formula	case	functional	remark	result
the reaction Ta(CH3)Cl* → Ta(CH3)* + Cl* on N-terminated ε-TaN(10-11)	-	harmonic transition-state theory on r²SCAN+rVV10//rev-vdW-DF2	the same calculation in rev-vdW-DF2 missed its lab check on barriers	log10 k_fwd (s⁻¹) at 200 °C 8.1; log10 k_fwd (s⁻¹) at 300 °C 9.1; log10 k_fwd (s⁻¹) at 400 °C 9.8; base-10 logarithm of the per-site reverse rate constant in s⁻¹ at 300 °C and unit coverages 8.1
interstitial oxygen at an asymmetric 22° grain boundary in hexagonal close-packed ruthenium, boundary planes (10 9̄ 1̄ 7)/(5 1̄1 6 7)	number 114 of 136 candidate sites, most stable first, ranked by a machine-learned force field, solute areal density 0.84 nm⁻²	DFT-r2SCAN	not checked against measurements	segregation energy relative to the most stable bulk Ru site (negative = bound) -0.38 eV
electron-impact ion-pair formation from gas-phase SnCl₃(NC₄H₈) giving SnCl₂(NC₄H₈)⁺ and Cl⁻	ligand: pyrrolidino	B2GP-PLYP-D3(BJ)//ωB97X-D3(BJ)	not checked against measurements	reaction threshold energy from thermochemistry at 0 K 7.52 eV
gaseous V(OH)4⁺	singlet, cation of: tetrahydroxovanadium	ωB97X-D3(BJ)	-	zero-point vibrational energy (ZPVE) 1.454 eV
amorphous SiO₂ surface with an OH density of 4.1 nm⁻²	reaction [C5H9O2]* + HfCl4 → Cl* + [C5H9O2]HfCl3 at a full inhibitor layer of pivalic acid (bound by tBuCOOH + OH* → C5H9O2* + H2O; 2.8 per nm²), 1.45 nm² supercell	r²SCAN+rVV10	one patch of a glass that a learned potential made; the slab has a lower form	Bader charge of the reacting Si atom at the transition state 3.32 e; Bader charge of the reacting O atom at the transition state -1.39 e; Bader charge of the reacting Hf atom at the transition state 2.49 e; Bader charge of the reacting Cl atom at the transition state -0.67 e
clean Si(100)-p(2×2) with buckled dimers	surface Si atom (bonded to 4 Si, and to Si of the adsorbate; 1.7 Å below the adsorbate-free surface's top heavy atom) beside reacted SiCl2 (split into ClSi (on Si) and Cl (on Si)), adsorbed at a surface density of 0.85 × 10¹⁴ per cm²	r²SCAN ΔSCF on r²SCAN+rVV10 geometries	its lab check passed, but had no case like this; other products may be lower	BE(Si 2p3/2) relative to E_vac of the surface prior to adsorption (single-line experimental calibration) 104.39 eV; XPS chemical shift of Si 2p3/2 from the substrate component 0.14 eV; Si 2p3/2 XPS shift due to initial-state effects, measured from the substrate's own peak 0.16 eV; ΔBE_final(Si 2p3/2) vs. substrate peak -0.02 eV
amorphous InGaZnO4 (cooled at 270 K/ps)	Zn atom (neighbours O at 1.87, 1.90, 1.96 and 2.12 Å; H at 1.79 Å; nearest metal In at 3.06 Å; 1.79 Å from the defect) at interstitial H (charge 0; as H on metal; nearest metals Zn at 1.8 Å, In at 2.1 Å, In at 2.7 Å, Ga at 3.2 Å and In at 3.5 Å)	HSE06 on r²SCAN geometries	a learned potential made the glass; the structure isn't a minimum in HSE06; the isotropic part lacks core polarization; this form is never the stable one in HSE06	isotropic value of the ⁶⁷Zn hyperfine A tensor -63.3 MHz; ⁶⁷Zn hyperfine principal value (smallest in magnitude) -49.1 MHz; principal value of A(⁶⁷Zn) with the second-largest magnitude -60.4 MHz; largest-magnitude principal value of the ⁶⁷Zn hyperfine tensor -80.3 MHz
ZnF₂ surface with (110) orientation	reaction Zn* + 2 F* + 2 HI(g) → Zn vacancy + ZnI2(g) + 2 HF(g) at a top Zn atom (originally bonded to 5 F), 1.65 nm² surface cell	r²SCAN+rVV10	this method missed its lab check on which materials etch	energy of the overall reaction per atom removed 2.19 eV